First-principles data

trigonal Co-Ni-Al compound CoNi2Al3 (10-10) surface (P-3m1), 14.0 Å thick film | PBE | density of states within about 0.2 eV of the Fermi energy: 0.613 states/eV per atom
monoclinic LaLuO3 (lanthanum lutetium oxide) (P2_1/m) | PBEsol | a: 5.798 Å | unit cell dimension b: 3.729 Å | lattice constant c: 6.566 Å | ρ_calc: 8.466 g/cc | ⟨dNN⟩: 2.238 Å | angle β between the conventional lattice vectors a and c: 90.70 degrees